DFT results

K5InSe4 in P21/m, (011) surface by r2SCAN+rVV10 => surface energy 0.30 J/m²
Zr2CoCuGe2 in I-42d, (101) surface, no spin by DFT (r2SCAN) (remark: may be polar) => surface energy 2.12 J/m²
Be2SiS4(001) slab in No. 82 by DFT (r2SCAN) => surface energy 0.78 J/m²
tripotassium orthovanadate(310) slab in No. 62 by r2SCAN+U => surface energy 0.41 J/m²
W3MoS8(10-16) slab in No. 187 by r2SCAN+rVV10 (remark: may be polar) => surface energy 1.41 J/m²
MgCo6Si6(20-21) slab in No. 191, spin-restricted by DFT (r2SCAN) => surface energy 2.08 J/m²
NaIO3 in Pnma, (010) surface by DFT (r2SCAN) => surface energy 0.41 J/m²
titanium diphosphate(100) slab in No. 7 by r2SCAN+rVV10 (remark: may be polar) => surface energy 0.55 J/m²